First-principles data

At the DFT (r2SCAN) level, MnB₂ (space group Pmmn, orthorhombic) shows a second-order elastic constant C44 of 278 GPa, a second-order elastic constant C55 of 201 GPa and a second-order elastic constant C66 of 184 GPa.
At the DFT (r2SCAN) level, Sr₂La₂MgTi₃O₁₂ (space group P1, triclinic) shows a second-order elastic constant C45 of 0.1 GPa, a second-order elastic constant C46 of 3.2 GPa and a second-order elastic constant C56 of -1.2 GPa.
According to DFT (r2SCAN), V₃Cr₃Mn₂ (space group Pmmm, orthorhombic) has a second-order elastic constant C44 of 70.4 GPa, a second-order elastic constant C55 of 73.5 GPa and a second-order elastic constant C66 of 119 GPa.
At the DFT (r2SCAN) level, La₇Ni₃ (space group P6₃mc, hexagonal) shows a second-order elastic constant C11 of 50.4 GPa, a second-order elastic constant C12 of 46.3 GPa, a second-order elastic constant C13 of 30.2 GPa, a second-order elastic constant C33 of 59.9 GPa and a second-order elastic constant C44 of 9.4 GPa.
According to DFT (r2SCAN), Y₂Mg₃Ni₂ (space group Cmmm, orthorhombic) has a second-order elastic constant C44 of 32.4 GPa, a second-order elastic constant C55 of 41.8 GPa and a second-order elastic constant C66 of 45.2 GPa.
According to r2SCAN+rVV10, VTeSe (space group C2/m, monoclinic) has a second-order elastic constant C46 of -4.9 GPa.
According to DFT (r2SCAN), BaPtSn₂ (space group Cmcm, orthorhombic) has a second-order elastic constant C11 of 112 GPa, a second-order elastic constant C12 of 38.3 GPa, a second-order elastic constant C13 of 64.9 GPa, a second-order elastic constant C22 of 70.1 GPa, a second-order elastic constant C23 of 34.5 GPa and a second-order elastic constant C33 of 94.9 GPa.
According to DFT (r2SCAN), Sn₃GeO₅ (space group P2₁, monoclinic) has a second-order elastic constant C46 of 1.7 GPa.
At the DFT (r2SCAN) level, SrYSe₂F (space group P4/nmm, tetragonal) shows a second-order elastic constant C11 of 111 GPa, a second-order elastic constant C12 of 34.1 GPa, a second-order elastic constant C13 of 37.4 GPa, a second-order elastic constant C33 of 86.2 GPa, a second-order elastic constant C44 of 9.9 GPa and a second-order elastic constant C66 of 41.6 GPa.
According to DFT (r2SCAN), Cu2HgO4 (space group I41/a) has a second-order elastic constant C11 of 172 GPa, a second-order elastic constant C12 of 104 GPa, a second-order elastic constant C13 of 120 GPa, a second-order elastic constant C33 of 292 GPa, a second-order elastic constant C44 of 54.0 GPa and a second-order elastic constant C66 of 29.8 GPa.
At the DFT (r2SCAN) level, Ca3Pt7B2 (space group R-3m) shows a second-order elastic constant C11 of 270 GPa, a second-order elastic constant C12 of 101 GPa, a second-order elastic constant C13 of 92.3 GPa, a second-order elastic constant C33 of 284 GPa, a second-order elastic constant C44 of 48.8 GPa and a second-order elastic constant C14 of 8.4 GPa.
At the DFT (r2SCAN) level, Sc₂Si (space group P6̄2m, hexagonal) shows a second-order elastic constant C11 of 163 GPa, a second-order elastic constant C12 of 48.6 GPa, a second-order elastic constant C13 of 60.5 GPa, a second-order elastic constant C33 of 114 GPa and a second-order elastic constant C44 of 63.1 GPa.